First-principles data

A thin (001)-oriented layer of ZrMgN2 (film thickness ca. 11 Å, Miller–Bravais indices {11-20} in the hexagonal parent, Cd substitution at the outermost Mg positions) was studied in DFT (PBEsol), where its conduction band minimum below the vacuum level equals 2.60 eV. Mo2N3(010) surface in Cm (film 12.8 angstroms in thickness) was studied in HISS, where its conduction band minimum below the vacuum level equals 4.12 eV. NbFr2SeBr5(100) surface in I4mm (film 11.3 angstroms in thickness) was studied in DFT (PBEsol), where its conduction band minimum below the vacuum level equals 4.72 eV. A 2D sheet of Bi2BaO4 in R-3m (3-layer) was studied in DFT (PBEsol), where its conduction band minimum below the vacuum level equals 2.13 eV.